First-principles data

gas-phase reaction MoOF3 + SiH4 → Mo(O)HF2 + SiH3F
functional: r²SCAN-D4//PBE0-D3(BJ)
remark: not checked against measurements
enthalpy of reaction at 298 K: -31.7 kJ/mol

gas-phase reaction Al(CH3CH(CH2)CH3)2I → AlI + CH3CH(CH3)CH2CH2CH(CH3)CH3
functional: r²SCAN+rVV10//PBE0-D3(BJ)
remark: not checked against measurements
enthalpy of reaction at 298 K: 112.7 kJ/mol

gas-phase reaction Al(CH3CH(CH2)CH3)2(CH3O) → Al(CH3CH(CH2)CH3)(CH3CHCH2)(CH3O) + CH3
functional: ωB97M(2)//PBE0-D3(BJ)
remark: not checked against measurements
enthalpy of reaction at 298 K: 339.7 kJ/mol

gas-phase reaction SiBr3I → SiBr2I + Br
functional: CCSD(T)//PBE0-D3(BJ)
remark: not checked against measurements
enthalpy of reaction at 298 K: 359.4 kJ/mol

the gas-phase silylation MoBr4 + Si2H6 → Mo(SiH3)Br3 + SiH3Br
functional: r²SCAN-D4//ωB97X-D3(BJ)
remark: not checked against measurements
ΔH_rxn at 298 K: 16.8 kJ/mol

gas-phase ligand exchange MoH2Cp2 + Al(CH3)3 → MoH2(CH3)Cp + Al(CH3)2Cp
functional: r²SCAN-D4//ωB97X-D3(BJ)
remark: not checked against measurements
ΔH_rxn at 298 K: 230.1 kJ/mol

gas-phase reaction Si(NEtMe)4 → Si(NHMe)(NEtMe)3 + C2H4
functional: PBE0-D3(BJ)
remark: not checked against measurements
enthalpy of reaction at 298 K: 94.7 kJ/mol
reaction entropy at 298 K and 1 bar: 175 J/(mol K)

the gas-phase reaction SiI3OC(CH3)(CHC(CH3)(O)) → SiI2OC(CH3)(CHC(CH3)(O)) + I
functional: rev-vdW-DF2//PBE0-D3(BJ)
enthalpy of reaction at 298 K: 145.0 kJ/mol

the gas-phase ligand exchange MoO2Br2 + SiH3N(CH3)2 → MoO2(N(CH3)2)Br + SiH3Br
functional: PBE0-D3(BJ)//ωB97X-D3(BJ)
remark: not checked against measurements
ΔH_rxn at 298 K: -27.7 kJ/mol

the gas-phase reaction (CH3)2NNH2 → CH3NNH2 + CH3
functional: optB88-vdW//PBE0-D3(BJ)
remark: not checked against measurements
enthalpy of reaction at 298 K: 248.6 kJ/mol

gas-phase reaction SiH3N(C(CH3)(NCH(CH3)2))(CH(CH3)2) → CH3CH(CH3)NC(CH3)NC(CH3)CH3 + SiH4
functional: CCSD(T)//PBE0-D3(BJ)
remark: not checked against measurements
enthalpy of reaction at 298 K: 127.9 kJ/mol

gas-phase reaction TiCl4 + H2O → TiCl3(OH) + HCl
functional: PBE0-D3(BJ)
remark: not checked against measurements
enthalpy of reaction at 298 K: 13.2 kJ/mol
reaction entropy at 298 K and 1 bar: 28 J/(mol K)

gas-phase formation of AlH(CH3)I and CH4 from AlH(CH3)2 and HI by protonolysis
functional: r²SCAN-D4//ωB97X-D3(BJ)
ΔH_rxn at 298 K: -159.6 kJ/mol

gas-phase abstraction Rh(Me-amd)(CO)2 + OH → Rh(CH3NC(CH2)NCH3)(CO)2 + H2O, Me-amd: N,N'-dimethylacetamidinate
functional: ωB97M-V//ωB97X-D3(BJ)
remark: this method missed its lab check on transition metals' reaction enthalpies
ΔH_rxn at 298 K: -85.2 kJ/mol
ΔG of reaction at 100 °C and 1 bar: -84.6 kJ/mol
ΔG of reaction at 200 °C and 1 bar: -84.9 kJ/mol
ΔG of reaction at 300 °C and 1 bar: -85.4 kJ/mol
ΔG of reaction at 400 °C and 1 bar: -86.0 kJ/mol

gas-phase reaction MoOF → MoO + F
functional: ωB97M-V//PBE0-D3(BJ)
enthalpy of reaction at 298 K: 588.5 kJ/mol

the gas-phase protolysis SiH2I2 + CH3OH → SiHI2OCH3 + H2
functional: PBE0-D3(BJ)//ωB97X-D3(BJ)
ΔH_rxn at 298 K: -94.0 kJ/mol